Within hybrid DFT (HSE06), the (101) face of NiTa4P (space group P4/mcc) (5.7 Å thick film) (remark: doubtful: it includes the strain energy of another functional's geometry) is found to have a surface energy σ of 2.7 J m-2. The (100) surface of Ba3LaO4 (space group I4/mmm) (5.4 Å film) was studied in r2SCAN+D4, where its surface energy σ equals 0.3 J m-2. Within optB86b-vdW, the (110) face of ZnCaBa (space group I4mm) (13.6 Å thick film) (remark: doubtful: it includes the strain energy of another functional's geometry) is found to have a surface energy σ of 0.5 J m-2. Within DFT (r2SCAN), the (110) face of ZnAuGe (space group F-43m) (8.6 Å thick film) is found to have a surface energy σ of 0.8 J m-2. Within PET-OMat-S (machine-learned potential), the (11-20) face of Zn4Pd2Pt3 (space group P-3m1) (8.5 Å thick film) is found to have a surface energy σ of 1.2 J m-2. The (110) surface of CsLiPbSe2 (space group C2/m) (8.6 Å film) was studied in HSE03+SOC (remark: doubtful: it includes the strain energy of another functional's geometry), where its surface energy σ equals 0.2 J m-2. Within DFT (r2SCAN), the (10-10) face of Ag2K (space group P63/mmc) (5.0 Å thick film) is found to have a surface energy σ of 0.3 J m-2. The (110) face of Sc3Te2S2 (space group C2/m) (10.7 Å thick film) was studied in PET-OMat-S (machine-learned potential), where its surface energy σ equals 0.5 J m-2. Within hybrid DFT (HSE06), the (101) face of In4Pd5Zr (space group P4/mmm) (6.5 Å thick film) (remark: doubtful: it includes the strain energy of another functional's geometry) is found to have a surface energy σ of 1.4 J m-2. The (100) surface of Ba2Sr8Mg (space group C2/m) (8.3 Å film) was studied in DFT (r2SCAN), where its surface energy σ equals 0.4 J m-2. The (001) face of RhLaSi (space group P213) (9.5 Å thick film) was studied in hybrid DFT (HSE06) (remark: doubtful: it includes the strain energy of another functional's geometry), where its surface energy σ equals 1.4 J m-2. Within DFT (PBEsol), the (110) face of beta-cristobalite-type GeO2 (space group I-42d) (5.4 Å thick film) is found to have a surface energy σ of 1.5 J m-2. Within DFT-LDA, the (001) face of MgSrGe3 (space group Cmcm) (6.1 Å thick film) (remark: doubtful: it includes the strain energy of another functional's geometry) is found to have a surface energy σ of 0.9 J m-2. Experiment gives Cu0.2Au0.8 (alloy) a mean surface energy of 1.14 J/m² (1123 K). Within EAM (force field), the (101) face of CuAu4 (space group I4/mmm) (11.3 Å thick film) is found to have a surface energy σ of 1.3 J m-2. Within DFT (PBEsol), the (10-10) face of RhLiS2 (space group P-3m1) (6.2 Å thick film) is found to have a surface energy σ of 1.0 J m-2. The (11-20) face of In3Se (space group R-3m) (7.8 Å thick film) was studied in hybrid DFT (HSE06) (remark: doubtful: it includes the strain energy of another functional's geometry), where its surface energy σ equals 0.3 J m-2.